Calculated properties

Compound; Space group; Functional; Theoretical band gap [eV]
triclinic BaPb3Co5Mn3F24; P1; hybrid DFT (HSE06); 4.7